{"compound": "Pt7IrMo (011) surface", "space_group": "No. 42", "method": "DFT-LDA", "surface energy [J/m²]": 2.63}